amorphous SiOCN with 11% H (modelled as Si40O40N18C10H14), reaction Si-O + HF → Si-F + H-O of one molecule with one Si-O bond, at one 1.64 Å bond picked for a low product, with the attacked Si bonded to 3 O and 1 C, and the leaving O to 2 Si at an angle of 144° to the bond, with the molecule beside it, before it reacts
functional: r2SCAN+rVV10
remark: the glass is a bond-switching model
QTAIM charge of the attacked Si center: 3.06 e
net Bader charge on the departing O: -1.60 e
net Bader charge on the reacting molecule's F: -0.82 e
Bader effective charge of the H atom that undergoes transfer: 0.72 e

organosilicate glass (SiCOH) with CH3/Si = 2/3 (Si27C18O45H54 model), reaction Si-CH3 + H2O → Si-OH + CH4 of one molecule with one Si-CH3 bond, in the TS for one 1.83 Å bond picked for low TS energy, with 3 O and 1 C on the attacked Si and 3 H and 1 Si on the leaving C, whose other bonds make 111°, 111° and 111° with the reacting bond
functional: r2SCAN+rVV10
remark: the glass is a bond-switching model
QTAIM charge of the attacked Si center: 3.21 e
net Bader charge on the departing C: -0.64 e
net Bader charge on the reacting molecule's O: -1.40 e
Bader effective charge of the H atom that undergoes transfer: 0.57 e

hydrogenated amorphous silicon carbide (SiC:H) with 42% H (modelled as Si40C44H60), reaction Si-CH3 + HCl → Si-Cl + CH4 of one molecule with one Si-CH3 bond, at one 1.89 Å bond picked as typical, with the attacked Si bonded to 4 C, and the leaving C to 3 H and 1 Si at angles of 111°, 111° and 112° to the bond, before the molecule comes
functional: r2SCAN+rVV10
remark: the glass is a bond-switching model
QTAIM charge of the attacked Si center: 2.72 e
net Bader charge on the departing C: -0.70 e

a-SiBCN containing 8 at.% H (Si28B24N54C8H10 cell), reaction Si-N + H2 → Si-H + H-N of one molecule with one Si-N bond, at one 1.77 Å bond picked as typical, with the attacked Si bonded to 4 N, and the leaving N to 1 B and 2 Si at angles of 110° and 130° to the bond, before the molecule comes
functional: r2SCAN+rVV10
remark: the glass is a bond-switching model
QTAIM charge of the attacked Si center: 3.07 e
net Bader charge on the departing N: -2.30 e

amorphous silicon nitride with excess silicon and 13 at.% incorporated H (SiN:H, simulated as Si52N56H16), reaction Si-H + HF → Si-F + H2 of one molecule with one Si-H bond, at one 1.48 Å bond picked as typical, with the attacked Si bonded to 1 H and 3 N, and the leaving H to 1 Si, at the transition state
functional: r2SCAN+rVV10
remark: the glass is a bond-switching model
QTAIM charge of the attacked Si center: 3.04 e
net Bader charge on the departing H: -0.54 e
net Bader charge on the reacting molecule's F: -0.78 e
Bader effective charge of the H atom that undergoes transfer: 0.51 e

hydrogenated amorphous silicon carbonitride (a-SiCN:H, 21 at.% H, Si46N32C26H28 cell), reaction Si-H + NH3 → Si-NH2 + H2 of one molecule with one Si-H bond, at one 1.47 Å bond picked as typical, with the attacked Si bonded to 1 H, 2 N and 1 C, and the leaving H to 1 Si, before the molecule comes
functional: r2SCAN+rVV10
remark: the glass is a bond-switching model
QTAIM charge of the attacked Si center: 2.86 e
net Bader charge on the departing H: -0.67 e

organosilicate glass (SiCOH) with CH2 as a quarter of its bridges (modelled as Si32C16O48H32), reaction Si-O + NH3 → Si-NH2 + H-O of one molecule with one Si-O bond, at one 1.62 Å bond picked as typical, with the attacked Si bonded to 4 O, and the leaving O to 2 Si at an angle of 144° to the bond, at the transition state
functional: r2SCAN+rVV10
remark: the glass is a bond-switching model
QTAIM charge of the attacked Si center: 3.24 e
net Bader charge on the departing O: -1.52 e
net Bader charge on the reacting molecule's N: -1.53 e
Bader effective charge of the H atom that undergoes transfer: 0.63 e

a-SiO2 (1 OH per 6 Si, Si36O75H6 supercell), reaction Si-OH + NH3 → Si-NH2 + H2O of one molecule with one Si-OH bond, at one 1.61 Å bond picked as typical, with the attacked Si bonded to 4 O, and the leaving O to 1 H and 1 Si at an angle of 119° to the bond, with the molecule beside it, before it reacts
functional: r2SCAN+rVV10
remark: the glass is a bond-switching model
QTAIM charge of the attacked Si center: 3.25 e
net Bader charge on the departing O: -1.45 e
net Bader charge on the reacting molecule's N: -1.26 e
Bader effective charge of the H atom that undergoes transfer: 0.45 e

Si30C10O55H30 model of organosilicate glass (SiCOH) with a methyl-to-silicon ratio of 1:3, reaction Si-CH3 + NH3 → Si-NH2 + CH4 of one molecule with one Si-CH3 bond, at the saddle point for one representative bond, initial d(Si–C) = 1.83 Å, attacked Si bound to 3 O + 1 C, leaving C to 3 H + 1 Si, initial angles to the bond at C = 109°, 111°, 112°
functional: r2SCAN+rVV10
remark: the glass is a bond-switching model
QTAIM charge of the attacked Si center: 3.17 e
net Bader charge on the departing C: -0.52 e
net Bader charge on the reacting molecule's N: -1.48 e
Bader effective charge of the H atom that undergoes transfer: 0.45 e

amorphous phase of Si2N2O, reaction Si-O + H2 → Si-H + H-O of one molecule with one Si-O bond, representative site, bond length 1.65 Å, first shell of attacked Si: 1 O + 3 N, first shell of leaving O: 2 Si at 115° to the bond, product-state value
functional: r2SCAN+rVV10
remark: a learned potential made the glass; other bonds change too
QTAIM charge of the attacked Si center: 3.00 e
net Bader charge on the departing O: -1.54 e
Bader charge of the molecule-derived attacking H: -0.66 e
Bader effective charge of the H atom that undergoes transfer: 0.61 e

hydrogenated amorphous silicon nitride (SiN:H) with 20% H (modelled as Si44N62H26), reaction Si-H + H2S → Si-SH + H2 of one molecule with one Si-H bond, at one 1.47 Å bond picked as typical, with the attacked Si bonded to 1 H and 3 N, and the leaving H to 1 Si, with the molecule beside it, before it reacts
functional: r2SCAN+rVV10
remark: the glass is a bond-switching model
QTAIM charge of the attacked Si center: 2.97 e
net Bader charge on the departing H: -0.67 e
net Bader charge on the reacting molecule's S: 0.04 e
Bader effective charge of the H atom that undergoes transfer: -0.02 e

a-SiOₓ (x = 1.75, Si40O70 model), reaction Si-O + NH3 → Si-NH2 + H-O of one molecule with one Si-O bond, at one 1.63 Å bond picked for a low product, with the attacked Si bonded to 4 O, and the leaving O to 2 Si at an angle of 139° to the bond, with the molecule beside it, before it reacts
functional: r2SCAN+rVV10
remark: the glass is a bond-switching model
QTAIM charge of the attacked Si center: 3.26 e
net Bader charge on the departing O: -1.64 e
net Bader charge on the reacting molecule's N: -1.20 e
Bader effective charge of the H atom that undergoes transfer: 0.41 e